Computed values

Q: What does r2SCAN+D3(BJ) give for the monoclinic Ag3Au(010) surface (C2/m) (8.6 Å thick film)?
A: The DOS within ~0.2 eV of EF is 0.289 states/eV per atom.

Task: estimate the HSE06 result for the monoclinic AgSr2Ge2(010) surface (C2/m) (9.3 Å thick film).
Answer: theoretical Eg 0.00 eV

Task: estimate the rev-vdW-DF2 result for a sheet of SnTaVS6 (Cm) (1 layer).
Answer: DOS within ~0.2 eV of EF 0.410 states/eV per atom, spin polarization around the Fermi energy 33.37 % and maximum atom-resolved spin moment 1.002 μB

Task: estimate the HSE06 result for the cubic Ca8PN4(001) surface (F-43m) (5.2 Å thick film) (remark: doubtful).
Answer: WF 2.24 eV

Q: What does TASK give for H substituting for O (site 4 of 4) in Al2SiO5 (Pnnm) (1 in 20)?
A: The cell spin magnetic moment is 0.997 μB and the maximum atom-resolved spin moment is 0.123 μB.

Q: What does optB86b-vdW give for Hf3TiCr2Si4 (Amm2)?
A: The DOS within ~0.4 eV of EF is 0.561 states/eV per atom.

Q: What does sX-LDA give for the (10-10) surface of KBiS2 (P-3m1) (14.0 Å film)?
A: The ionization potential (IP) is 5.54 eV.

Q: What does PET-OMat-S (machine-learned potential) give for hexagonal LiKS (P63/mmc)?
A: The formation energy from the elements is -1.19 eV atom⁻¹.

Task: estimate the r2SCAN result for Pt replacing Ni (Pt_{Ni}) (site 2 of 2) in hexagonal Ni6MnSb (P-6m2) (substituted fraction x = 1/18) (remark: not the ground state).
Answer: DOS within ~0.4 eV of EF 0.745 states/eV per atom, spin polarization around the Fermi energy -39.85 %, cell spin magnetic moment 19.28 μB and maximum atom-resolved spin moment 3.893 μB

Q: What does PBEsol give for a neutral Mg-on-In antisite in Ca3Mg3In2 (P-62m) (24-atom cell)?
A: The DOS within ~0.4 eV of EF is 0.670 states/eV per atom.

Task: estimate the r2SCAN result for the (10-10) surface of TaRh3 (P63/mmc) (9.5 Å film).
Answer: specific surface energy 2.79 J m⁻²

Q: What does PET-OMat-S (machine-learned potential) give for the neutral Ru vacancy (V_{Ru}) in cubic Ir7Ru (Fm-3m) (32-atom supercell, Ir-rich conditions)?
A: The E_f is 1.28 eV.

Task: estimate the MVS result for the neutral In vacancy (V_{In}) (site 1 of 4) in orthorhombic In5Ir (Pmma) (24 atoms/cell).
Answer: DOS within ~0.4 eV of EF 0.407 states/eV per atom

Task: estimate the HSE06 result for the trigonal LaSr2Te3(10-10) surface (P-3m1) (11.9 Å thick film).
Answer: DOS within ~0.2 eV of EF 0.458 states/eV per atom

Q: What does LDA give for a freestanding sheet of monoclinic Pt3Se4Te2 (Cm) (2 layers thick) (remark: doubtful)?
A: The ionization potential (IP) is 4.51 eV.

Q: What does rev-vdW-DF2 give for a freestanding sheet of rhombohedral InSbSeTe2 (R-3m) (1-layer) (remark: doubtful)?
A: The electron affinity is 5.04 eV.